Within r²SCAN, O<sub>i</sub> in β-Si<sub>3</sub>N<sub>4</sub> (Cs geometry, charge q = 0) is found to have a length of the defect's O-N bond of 1.513 Å and a total spin moment m<sub>spin</sub> of 0 μB.
Within r²SCAN+rVV10, an O atom (bonded to N, and to Si of the surface) of intact adsorbed N2O on clean NiSi(010) slab (Miller indices referred to the Pnma cell with b shortest) (surface coverage 0.89 nm⁻²) (remark: the thin slab distorts; the surface is metastable, as it has a lower form; at best metastable, as a reacted form is lower; a bond of the surface opens) is found to have a length of the O–N bond of 1.46 Å, an O–Si bond length to the surface of 1.73 Å and a height along the surface normal, measured from the adsorbate-free slab's topmost heavy atom of 1.5 Å.